DFT-HSE06 predicts that the C–In complex (CO–InHf) in monoclinic HfO2 has an association energy (positive means attraction) for Fermi energy at the conduction band edge of -0.19 eV and an association energy (positive means attraction) for neutral pair from neutral constituents of 3.23 eV.

DFT-r2SCAN predicts that the F–N complex (FO–NO) in zircon-type HfSiO4 has an association energy (positive means attraction) for F_{O}⁺ + N_{O}²⁺ -> (F_{O}–N_{O})³⁺ of -0.50 eV, an association energy (positive means attraction) for F_{O}⁺ + N_{O}⁺ -> (F_{O}–N_{O})²⁺ of -0.24 eV, an association energy (positive means attraction) for F_{O}⁺ + N_{O}⁰ -> (F_{O}–N_{O})⁺ of 0.22 eV and an association energy (positive means attraction) for F_{O}⁺ + N_{O}⁻ -> (F_{O}–N_{O})⁰ of 0.68 eV.